According to ωB97M(2)//PBE0-D3(BJ), the gas-phase reaction [Be(NH2)2]2 → 2 Be(NH2)2 (remark: not checked against measurements) has a dissociation enthalpy at 298 K of 202.7 kJ/mol. At the PBE0-D3(BJ) level, the gas-phase reaction [Lu(NH2)3]2 → 2 Lu(NH2)3 (remark: not checked against measurements) shows a dissociation enthalpy at 298 K of 272.0 kJ/mol and a reaction entropy at 298 K and 1 bar of 210 J/(mol K). According to ωB97M(2)//PBE0-D3(BJ), the gas-phase reaction [Sc(tBu)3]2 → 2 Sc(tBu)3 (remark: not checked against measurements; the functionals disagree widely; a species has a lower, rearranged form) has a dissociation enthalpy at 298 K of 139.5 kJ/mol. At the CCSD(T)//PBE0-D3(BJ) level, the gas-phase reaction [GaCl]2 → 2 GaCl shows a dissociation enthalpy at 298 K of 56.4 kJ/mol. At the PBE0-D3(BJ) level, the gas-phase reaction [GeBr2]2 → 2 GeBr2 (remark: not checked against measurements) shows a dissociation enthalpy at 298 K of 87.1 kJ/mol and a reaction entropy at 298 K and 1 bar of 171 J/(mol K). At the PBE0-D3(BJ) level, the gas-phase reaction [AlI3]2 → 2 AlI3 shows a dissociation enthalpy at 298 K of 116.2 kJ/mol and a reaction entropy at 298 K and 1 bar of 180 J/(mol K). According to CCSD(T)//PBE0-D3(BJ), the gas-phase reaction [CdEt2]2 → 2 CdEt2 (remark: not checked against measurements; the dimer is a loose pair) has a dissociation enthalpy at 298 K of 33.3 kJ/mol. At the ωB97M(2)//PBE0-D3(BJ) level, the gas-phase reaction [WCl5]2 → 2 WCl5 (remark: not checked against measurements; a ground state's spin is unsure; spin-orbit coupling is treated only roughly) shows a dissociation enthalpy at 298 K of 87.2 kJ/mol. At the ωB97M(2)//PBE0-D3(BJ) level, the gas-phase reaction [La(OSiMe3)3]2 → 2 La(OSiMe3)3 (remark: not checked against measurements) shows a dissociation enthalpy at 298 K of 258.2 kJ/mol. At the r2SCAN-D4//PBE0-D3(BJ) level, the gas-phase reaction [Cd(NEtMe)2]2 → 2 Cd(NEtMe)2 (remark: not checked against measurements) shows a dissociation enthalpy at 298 K of 141.8 kJ/mol. At the PBE0-D3(BJ) level, the gas-phase reaction [V(CF3)4]2 → 2 V(CF3)4 (remark: not checked against measurements; a ground state's spin is unsure) shows a dissociation enthalpy at 298 K of -12.8 kJ/mol and a reaction entropy at 298 K and 1 bar of 218 J/(mol K). According to RPBE//PBE0-D3(BJ), the gas-phase reaction Cu2Cl2 → 2 CuCl (remark: not checked against measurements) has a dissociation enthalpy at 298 K of 161.5 kJ/mol. According to ωB97M-V//PBE0-D3(BJ), the gas-phase reaction Nb2Br10 → 2 NbBr5 (remark: not checked against measurements) has a dissociation enthalpy at 298 K of 53.7 kJ/mol. According to PBE0-D3(BJ), the gas-phase reaction [Ag(Me-amd)]2 → 2 Ag(Me-amd) (Me-amd: N,N'-dimethylacetamidinato) (remark: not checked against measurements) has a dissociation enthalpy at 298 K of 300.0 kJ/mol and a reaction entropy at 298 K and 1 bar of 226 J/(mol K). At the PBE0-D3(BJ) level, the gas-phase reaction [Mo(NEtMe)4]2 → 2 Mo(NEtMe)4 (remark: not checked against measurements; the dimer is a loose pair) shows a dissociation enthalpy at 298 K of 28.7 kJ/mol and a reaction entropy at 298 K and 1 bar of 183 J/(mol K). At the r2SCAN-D4//PBE0-D3(BJ) level, the gas-phase reaction [GaH2(NEtMe)]2 → 2 GaH2(NEtMe) (remark: not checked against measurements) shows a dissociation enthalpy at 298 K of 187.7 kJ/mol. At the CCSD(T)//PBE0-D3(BJ) level, the gas-phase reaction Nb2F10 → 2 NbF5 (remark: not checked against measurements) shows a dissociation enthalpy at 298 K of 104.3 kJ/mol. According to PBE0-D3(BJ), the gas-phase reaction [ZnCl(OH)]2 → 2 ZnCl(OH) (remark: not checked against measurements) has a dissociation enthalpy at 298 K of 165.3 kJ/mol and a reaction entropy at 298 K and 1 bar of 166 J/(mol K). At the CCSD(T)//PBE0-D3(BJ) level, the gas-phase reaction [SnI2]2 → 2 SnI2 shows a dissociation enthalpy at 298 K of 105.9 kJ/mol. At the r2SCAN-D4//PBE0-D3(BJ) level, the gas-phase reaction [Ga(nPr)3]2 → 2 Ga(nPr)3 shows a dissociation enthalpy at 298 K of 24.4 kJ/mol. According to CCSD(T)//PBE0-D3(BJ), the gas-phase reaction [SiF2]2 → 2 SiF2 (remark: not checked against measurements) has a dissociation enthalpy at 298 K of 9.8 kJ/mol. According to r2SCAN+rVV10//PBE0-D3(BJ), the gas-phase reaction Mo2O4Cl4 → 2 MoO2Cl2 (remark: not checked against measurements) has a dissociation enthalpy at 298 K of 27.0 kJ/mol. According to CCSD(T)//PBE0-D3(BJ), the gas-phase reaction [Ag(OEt)]2 → 2 Ag(OEt) (remark: not checked against measurements) has a dissociation enthalpy at 298 K of 181.0 kJ/mol. At the ωB97M(2)//PBE0-D3(BJ) level, the gas-phase reaction [Ge(NEt2)2]2 → 2 Ge(NEt2)2 (remark: not checked against measurements) shows a dissociation enthalpy at 298 K of 72.3 kJ/mol. At the ωB97M(2)//PBE0-D3(BJ) level, the gas-phase reaction [Al(NEt2)3]2 → 2 Al(NEt2)3 (remark: not checked against measurements) shows a dissociation enthalpy at 298 K of 189.0 kJ/mol. At the PBE0-D3(BJ) level, the gas-phase reaction [Al(NH2)3]2 → 2 Al(NH2)3 (remark: not checked against measurements; a structure keeps a stray imaginary mode) shows a dissociation enthalpy at 298 K of 218.9 kJ/mol and a reaction entropy at 298 K and 1 bar of 178 J/(mol K). At the ωB97M-V//PBE0-D3(BJ) level, the gas-phase reaction [ZnMe(NMe2)]2 → 2 ZnMe(NMe2) (remark: not checked against measurements) shows a dissociation enthalpy at 298 K of 123.9 kJ/mol, a Gibbs energy of reaction at 298 K and 1 bar of 72 kJ/mol, a Gibbs energy of reaction at 500 K and 1 bar of 36 kJ/mol and a Gibbs energy of reaction at 700 K and 1 bar of 0.0 kJ/mol. According to r2SCAN-D4//PBE0-D3(BJ), the gas-phase reaction Sc2Cl6 → 2 ScCl3 (remark: not checked against measurements) has a dissociation enthalpy at 298 K of 195.7 kJ/mol. According to ωB97M(2)//PBE0-D3(BJ), the gas-phase reaction Rh2Cl6 → 2 RhCl3 (remark: not checked against measurements; a ground state's spin is unsure) has a dissociation enthalpy at 298 K of 210.8 kJ/mol. According to ωB97M-V//PBE0-D3(BJ), the gas-phase reaction Cu3I3 → 3 CuI (remark: not checked against measurements; unsure, as CCSD(T) disagrees) has a dissociation enthalpy at 298 K of 494.3 kJ/mol. According to ωB97M(2)//PBE0-D3(BJ), the gas-phase reaction [SrMe2]2 → 2 SrMe2 (remark: not checked against measurements) has a dissociation enthalpy at 298 K of 227.6 kJ/mol. At the ωB97M-V//PBE0-D3(BJ) level, the gas-phase reaction [Zn(SMe)2]2 → 2 Zn(SMe)2 (remark: not checked against measurements) shows a dissociation enthalpy at 298 K of 131.6 kJ/mol, a Gibbs energy of reaction at 298 K and 1 bar of 76 kJ/mol, a Gibbs energy of reaction at 500 K and 1 bar of 36 kJ/mol and a Gibbs energy of reaction at 700 K and 1 bar of -3 kJ/mol.